| crystal | space group | functional | result |
|---|---|---|---|
| C20H20N4O18Tb2 | P-1 | r2SCAN+rVV10 | formation energy -0.92 eV atom⁻¹ |
| GdSb<sub>2</sub> | No. 64 | r2SCAN+rVV10 | average volume of gadolinium atoms by Bader partitioning 19.0 Å³; average volume of antimony atoms by Bader partitioning 32.4 Å³ |
| RhTe | No. 194 | r2SCAN meta-GGA | ε″ (interband, 3 eV) 7.1; ε″ (interband, 5 eV) 9.4 |
| UTeI | Pmmn | r2SCAN+rVV10 | formation energy relative to the convex hull 77 meV atom⁻¹; atomisation energy per atom 4.42 eV atom⁻¹; density 6.62 g/cm3; spin-orbit-corrected formation energy per atom -1.040 eV atom⁻¹ |